W replacing Hf in polar orthorhombic hafnium(IV) oxide (Pca2_1, #29) (net spin 0 μB at charge -4 and 1 μB at charge -5) was studied in HISS (remark: one charge is never the lowest (negative U); an unsure charge correction; the host itself traps this carrier about as well; this method missed its lab check), where its (−5/−4) charge transition level above the VBM equals 6.55 eV and its (−5/−4) charge transition level below the CBM equals 0.42 eV.
Within r²SCAN on r²SCAN+rVV10 geometries, a W atom (in F4H3N2W; bonded to 4 F and 2 N, and to O of the surface) of the adsorbed product of the step O-WF5* + N2H4 → O-WF4(NHNH2)* + HF (earlier: WF6 binds at O-H and loses F as HF) on (101) surface of α-cristobalite SiO2 with a single-silanol density of 4.9 nm⁻² (coverage 0.61 per nm²) (remark: the product may have lower forms) is found to have a W Bader charge (ground state) of 3.17 e.